DFT results

trigonal Hf2NbO6 (P-3m1) (+3% biaxial strain in the (0001) plane, other dimensions held) was studied in PBEsol, where its energy difference ΔE with respect to the unstrained lattice equals 31.37 meV per atom and its ⟨σ_∥⟩ (tension positive) equals 15.40 GPa. monoclinic HfSnSe4 (C2/m) (+3.6% biaxial strain in the (100) plane) was studied in PBE+D3(BJ), where its energy difference ΔE with respect to the unstrained lattice equals 22.79 meV per atom and its ⟨σ_∥⟩ (tension positive) equals 3.859 GPa. α-cristobalite silica (P41212) (-1% uniaxial strain along [001]) was studied in SevenNet-0 (machine-learned potential), where its energy difference ΔE with respect to the unstrained lattice equals 0.198 meV per atom and its uniaxial stress σ (positive in tension) equals -0.409 GPa. trigonal MgZn5O6 (P-3m1) (-1% uniaxial strain along [11-20]) was studied in rigid-ion Morse (force field), where its energy difference ΔE with respect to the unstrained lattice equals 0.831 meV per atom and its uniaxial stress σ (positive in tension) equals -2.938 GPa. Within MACE-MPA-0 (machine-learned potential), hexagonal LaRu3Si2 (P6/mmm) (-3% uniaxial strain along [0001]) is found to have an energy difference ΔE with respect to the unstrained lattice of 5.568 meV per atom and a uniaxial stress σ (positive in tension) of -3.639 GPa. Within PBE, orthorhombic NiGe (Pnma) (-2% biaxial strain in the (010) plane) (remark: doubtful) is found to have an energy difference ΔE with respect to the unstrained lattice of 5.346 meV per atom. orthorhombic ZnGaAlO4 (Imma) (+1% biaxial strain in the (001) plane, other dimensions held) was studied in PET-OMAD-S (machine-learned potential), where its energy difference ΔE with respect to the unstrained lattice equals 2.511 meV per atom and its ⟨σ_∥⟩ (tension positive) equals 3.985 GPa. Within PET-OMat-S (machine-learned potential), tetragonal HfNbO4 (P-4m2) (+2% uniaxial strain along [001]) is found to have an energy difference ΔE with respect to the unstrained lattice of 2.953 meV per atom and a uniaxial stress σ (positive in tension) of 4.138 GPa. trigonal lanthanum lutetium oxide (P3m1) (-0.8% biaxial strain in the (0001) plane) was studied in LDA, where its energy difference ΔE with respect to the unstrained lattice equals 1.695 meV per atom and its ⟨σ_∥⟩ (tension positive) equals -2.344 GPa. Within r2SCAN, cubic aluminum arsenide (-3% biaxial strain in the (001) plane) is found to have an energy difference ΔE with respect to the unstrained lattice of 16.55 meV per atom and a ⟨σ_∥⟩ (tension positive) of -3.976 GPa. Within PBEsol, MgCd2Hg3Se6 (P3m1) (+3% uniaxial strain along [1-100], other dimensions held) is found to have an energy difference ΔE with respect to the unstrained lattice of 5.476 meV per atom and a uniaxial stress σ (positive in tension) of 2.189 GPa. orthorhombic ordered Ba0.5Sr0.5Hf0.5Ti0.5O3 (Pmmm) (+1.5% uniaxial strain along [001], other dimensions held) was studied in PBEsol, where its energy difference ΔE with respect to the unstrained lattice equals 3.002 meV per atom and its uniaxial stress σ (positive in tension) equals 4.843 GPa. orthorhombic W2MoSi6 (C222) (+0.5% biaxial strain in the (001) plane) was studied in PBEsol, where its energy difference ΔE with respect to the unstrained lattice equals 0.902 meV per atom and its ⟨σ_∥⟩ (tension positive) equals 2.148 GPa. rhombohedral ordered Mg0.5Zn0.5TiO3 (R3) (+1% biaxial strain in the (0001) plane) was studied in PBE, where its energy difference ΔE with respect to the unstrained lattice equals 2.305 meV per atom and its ⟨σ_∥⟩ (tension positive) equals 3.793 GPa. Within PET-OMat-S (machine-learned potential), trigonal lanthanum silver oxysulfide (P3m1) (+1.6% biaxial strain in the (0001) plane) is found to have an energy difference ΔE with respect to the unstrained lattice of 7.311 meV per atom and a ⟨σ_∥⟩ (tension positive) of 3.183 GPa. Within LDA, Cd2PI (R3m) (+3% uniaxial strain along [1-100], other dimensions held) is found to have an energy difference ΔE with respect to the unstrained lattice of 6.477 meV per atom and a uniaxial stress σ (positive in tension) of 2.279 GPa. Within Stillinger-Weber (force field), orthorhombic CdHg2Te3 (Imm2) (+2.4% biaxial strain in the (001) plane) is found to have an energy difference ΔE with respect to the unstrained lattice of 6.192 meV per atom and a ⟨σ_∥⟩ (tension positive) of 1.196 GPa. Within PBEsol, orthorhombic ordered Mg1.5Cd0.5NI (Cmm2) (+2.4% uniaxial strain along [010], other dimensions held) is found to have an energy difference ΔE with respect to the unstrained lattice of 4.756 meV per atom and a uniaxial stress σ (positive in tension) of 2.874 GPa. Within r2SCAN, orthorhombic Mg3PAs (Pmm2) (+1% biaxial strain in the (001) plane) is found to have an energy difference ΔE with respect to the unstrained lattice of 1.682 meV per atom and a ⟨σ_∥⟩ (tension positive) of 1.204 GPa. A sheet of ordered In0.5Ga0.5Se (+2% biaxial strain in its plane) was studied in PBEsol, where its energy difference ΔE with respect to the unstrained lattice equals 5.648 meV per atom and its mean in-plane 2D stress (positive = tensile) equals 1.474 N/m. SrHfCu10 (P6/mmm) (-1.5% biaxial strain in the (10-10) plane) was studied in SevenNet-l3i5 (machine-learned potential), where its energy difference ΔE with respect to the unstrained lattice equals 3.302 meV per atom and its ⟨σ_∥⟩ (tension positive) equals -2.442 GPa. trigonal In2AlP2As (P3m1) (-1.5% biaxial strain in the (0001) plane) was studied in SevenNet-0 (machine-learned potential), where its energy difference ΔE with respect to the unstrained lattice equals 4.140 meV per atom and its ⟨σ_∥⟩ (tension positive) equals -1.760 GPa. orthorhombic PdNiSn2 (Pmc21) (-1.5% uniaxial strain along [010]) was studied in PET-OMat-S (machine-learned potential), where its energy difference ΔE with respect to the unstrained lattice equals 0.582 meV per atom and its uniaxial stress σ (positive in tension) equals -0.669 GPa. ScAlN2 (P4/mmm) (+0.8% biaxial strain in the (110) plane) was studied in MACE-MPA-0 (machine-learned potential), where its energy difference ΔE with respect to the unstrained lattice equals 1.630 meV per atom and its ⟨σ_∥⟩ (tension positive) equals 3.132 GPa.